DFT results

[DFT (r2SCAN)] α-iron sesquioxide (R-3c): stabilization energy of the best altermagnetic state over the best non-altermagnetic state = 114.6 meV per magnetic atom